First-principles data

Task: estimate the LAK on r2SCAN geometries result for a Ga atom (bonded to 4 O at 1.80 to 1.90 Å) (the higher in coupling of 2 such) in a-In–Ga–Zn–O with cation ratio In:Ga:Zn = 1:4:1 (defect-free quenched configuration #8) (remark: such values missed their lab check; a learned potential made the glass).
Answer: quadrupole coupling C_Q of ⁷¹Ga 25.3 MHz

Task: estimate the r²SCAN result for a Ga atom (bonded to 5 O; to 4 O without the defect; 3.28 Å from the defect) at an O vacancy (charge +2; the missing O was bonded to 3 Ga; nearest metals Ga at 1.7 Å, Ga at 2.1 Å, Ga at 2.2 Å, Ga at 2.5 Å and Ga at 3.3 Å) in a-In-Ga-O (cation ratio In:Ga = 1:5) (remark: such values missed their lab check; a learned potential made the glass).
Answer: quadrupole coupling C_Q of ⁷¹Ga 14.0 MHz and field-gradient asymmetry η 0.83